Simulation summary

LDA gives a 2D form of CrSCl (bilayer, parallel stacking, Cl over Cr) a calculated E_gap of 0.6 eV.
HSE06+D3 predicts that In2H2SeS (P1) (superlattice with 1/1 periodicity) has a calculated E_gap of 2.3 eV.
GGA-PBEsol predicts that FeMnNi2 (Pmma) (superlattice with 2/2 periodicity) (remark: not the ground state) has a calculated E_gap of 0.0 eV.
revM06 predicts that Bi2CaO4 (C2/m) has a calculated E_gap of 4.2 eV.